## W₂MoSi₆ in C222, orthorhombic, neutral hydrogen interstitial (Hᵢ), pure-element reservoirs, 36-atom supercell
LDA results
remark: doubtful: it includes the strain energy of another functional's geometry
defect formation energy: 1.7 eV

## Si₆CGe₅ in Pmm2, orthorhombic, neutral carbon vacancy (VC), pure-element reservoirs, 48-atom supercell
PBE results
defect formation energy: 0.3 eV

## PbGeC₂ in P-4m2, tetragonal, neutral lead vacancy (VPb), pure-element reservoirs, 32-atom supercell
PET-OMat-S (machine-learned potential) results
defect formation energy: 3.7 eV

## Föppl-structure lithium peroxide, neutral lithium vacancy (VLi) (site 2 of 2), 32-atom supercell, Li-rich conditions
PET-OMat-S (machine-learned potential) results
defect formation energy: 3.4 eV